Computed values

α-cristobalite SiO2(101) terminated by 4.9 non-geminal single silanol groups per nm², reaction O-TaCl4* + BH3 → O-TaHCl3* + BH2Cl (ligand swap with a co-reactant; following O-H* + TaCl5 → O-TaCl4* + HCl; the grafted Ta is bonded to one O and one OH of the surface), A = 1.63 nm² per surface cell | transition-state theory on ωB97M-V//r²SCAN+rVV10 (remark: not checked against measurements; the products lie above the transition state; the saddle may be that of another motion) | log10 of the number of barrier crossings per second per free site from the gas at 1 Torr, 100 °C: 0.8 | log10 of the number of barrier crossings per second per free site from the gas at 1 Torr, 200 °C: 1.5 | log10 of the number of barrier crossings per second per free site from the gas at 1 Torr, 300 °C: 2.0 | log10 of the number of barrier crossings per second per free site from the gas at 1 Torr, 400 °C: 2.4 | lg(k/s⁻¹), adsorbed state → TS, at 100 °C: 2.6 | lg(k/s⁻¹), adsorbed state → TS, at 200 °C: 5.2
ZnGaInO4 (P2/m), W at the In position next to a Zn-on-Ga antisite defect (W_In–Zn_Ga), Ga and Zn ordered in rows, charge +2, on the In site with 6 O at 2.15 to 2.21 Å, atom: W with 6 O at 1.84 to 2.07 Å, part of the defect | r²SCAN ΔSCF (remark: such values missed their lab check, which had only other elements) | initial-state component of the W 4f XPS chemical shift, referenced to tungsten substituting for gallium in the +3 charge state: -0.54 eV